Simulation summary

With rev-vdW-DF2, we obtain for SnWTe4 (P-6m2) (-1.5% biaxial strain in the (0001) plane) a N(E) within ~0.2 eV of E$_F$ of 0.408 states/eV per atom and an average in-plane stress (tensile positive) of -1.247 GPa.
Calculations on 1T-TiSe2 (P-3m1) with LDA (VWN) yield a N(E) within ~0.2 eV of E$_F$ of 0.332 states/eV per atom and an average v$_F$ of 4.251 10⁵ m/s.
With DFT-PBE, we obtain for tetragonal TaCuAl$_2$ (I4/mmm) (on the lattice of TaTiAl2) a N(E) within ~0.2 eV of E$_F$ of 1.218 states/eV per atom and an average v$_F$ of 2.609 10⁵ m/s.
With PBEsol+D3, we obtain for tetragonal Sn$_3$CGe$_2$ (I-4m2) (+2.25% biaxial strain in the (001) plane, other dimensions held) a N(E) within ~0.2 eV of E$_F$ of 0.206 states/eV per atom.
With DFT-r2SCAN, we obtain for hexagonal close-packed tantalum a N(E) within ~0.2 eV of E$_F$ of 1.228 states/eV per atom.
Calculations on Co4GeSi (P-6m2) with DFT-r2SCAN yield a N(E) within ~0.2 eV of E$_F$ of 0.813 states/eV per atom.
Calculations on L11 PdPt (R-3m) (+1.5% shear strain between [11-20] and [0001]) with vdW-DF-C09 yield a N(E) within ~0.2 eV of E$_F$ of 1.759 states/eV per atom and an average v$_F$ of 3.566 10⁵ m/s.
Calculations on tetragonal CuInBi (I4mm) with r2SCAN+rVV10 (remark: doubtful) yield a N(E) within ~0.2 eV of E$_F$ of 0.393 states/eV per atom and an average v$_F$ of 9.155 10⁵ m/s.
Calculations on Pt2GeSi (P4/mmm) (at 8 GPa) with DFT-PBE yield a N(E) within ~0.2 eV of E$_F$ of 0.480 states/eV per atom and an average v$_F$ of 6.645 10⁵ m/s.
With DFT-r2SCAN, we obtain for Ag2Cu2Al (R3m) (+1.6% biaxial strain in the (0001) plane) a N(E) within ~0.2 eV of E$_F$ of 0.291 states/eV per atom.
With DFT-PBEsol, we obtain for orthorhombic Mn$_2$Fe$_2$PtNi$_3$ (Amm2) (+1% uniaxial strain along [100]) a N(E) within ~0.2 eV of E$_F$ of 0.974 states/eV per atom, a spin polarization around the Fermi energy of -24.15 %, a largest atomic spin magnetic moment of 3.128 μB, an E(ε) − E(0) of 0.488 meV atom⁻¹ and a σ (uniaxial, tension positive) of 2.044 GPa.
Calculations on trigonal copper indium oxide (P3m1) (-0.75% biaxial strain in the (0001) plane) with DFT-PBE yield a N(E) within ~0.2 eV of E$_F$ of 0.449 states/eV per atom, an average v$_F$ of 1.861 10⁵ m/s, an E(ε) − E(0) of 0.873 meV atom⁻¹ and an average in-plane stress (tensile positive) of -1.310 GPa.
With DFT-PBE, we obtain for an isolated sheet of MoReS$_4$ (-1.6% biaxial strain in its plane) (remark: doubtful: the average over energy may be far from the value at the Fermi level itself, and can even change the other way) a N(E) within ~0.2 eV of E$_F$ of 0.493 states/eV per atom.
With DFT-r2SCAN, we obtain for IrPdSi4 (R-3m) (at 2 GPa) a N(E) within ~0.2 eV of E$_F$ of 0.184 states/eV per atom.
With DFT (LDA), we obtain for tetragonal HfNbC$_2$ (P4/mmm) a N(E) within ~0.2 eV of E$_F$ of 0.300 states/eV per atom and an average v$_F$ of 7.026 10⁵ m/s.
With DFT-PBEsol, we obtain for trigonal RuMoCN (P3m1) a N(E) within ~0.2 eV of E$_F$ of 0.538 states/eV per atom.
Calculations on Ni4As3Bi (Pmm2) (-0.5% uniaxial strain along [100]) with DFT-PBE yield a N(E) within ~0.2 eV of E$_F$ of 0.627 states/eV per atom, an E(ε) − E(0) of 0.100 meV atom⁻¹ and a σ (uniaxial, tension positive) of -0.427 GPa.
Calculations on WMoGe2Si2 (C2/m) (-0.75% biaxial strain in the (010) plane) with DFT-PBEsol yield a N(E) within ~0.2 eV of E$_F$ of 0.127 states/eV per atom, an E(ε) − E(0) of 2.359 meV atom⁻¹ and an average in-plane stress (tensile positive) of -3.578 GPa.
With DFT-PBE, we obtain for NiAs-type MoN (P63/mmc) a N(E) within ~0.2 eV of E$_F$ of 0.466 states/eV per atom and an average v$_F$ of 6.955 10⁵ m/s.
Calculations on AsTe (Fm-3m) (-1% biaxial strain in the (111) plane) with DFT-PBEsol (remark: doubtful) yield a N(E) within ~0.2 eV of E$_F$ of 0.534 states/eV per atom and an average v$_F$ of 14.79 10⁵ m/s.
With vdW-DF-cx, we obtain for trigonal TaNbN$_2$ (P3m1) a N(E) within ~0.2 eV of E$_F$ of 0.252 states/eV per atom and an average v$_F$ of 3.235 10⁵ m/s.
Calculations on monoclinic Fe$_3$Rh$_3$AsP$_2$ (Pm) (+1.5% uniaxial strain along [010]) with DFT-PBE yield a N(E) within ~0.2 eV of E$_F$ of 0.681 states/eV per atom, a spin polarization around the Fermi energy of -75.00 %, a largest atomic spin magnetic moment of 2.463 μB, an E(ε) − E(0) of 0.770 meV atom⁻¹ and a σ (uniaxial, tension positive) of 1.407 GPa.
With DFT-PBE, we obtain for trigonal CoMnTe$_2$ (P-3m1) a N(E) within ~0.2 eV of E$_F$ of 0.741 states/eV per atom, an average v$_F$ of 3.322 10⁵ m/s, a spin polarization around the Fermi energy of -6.93 % and a largest atomic spin magnetic moment of 3.284 μB.
Calculations on monoclinic AuCu$_3$Sn$_4$ (P2/m) (+1.5% biaxial strain in the (001) plane) with PW91 yield a N(E) within ~0.2 eV of E$_F$ of 0.330 states/eV per atom.